Simulation summary

diamond cubic silicon (#227), defect pair of a Pd substitutional and H in an interstitial position, charge 0, spin 1/2, about C1 symmetry, nucleus: Si with 4 Si at 2.35 to 2.36 Å, 3.83 Å from the atom with the most spin by HSE → N↑ − N↓ in the atom's Voronoi cell 0.028 electrons, PAW-sphere s spin population of the atom 0.002 electrons, net p-electron spin within the atom's projector augmented-wave sphere 0.011 electrons, d-orbital spin population in the atom's PAW sphere 0.001 electrons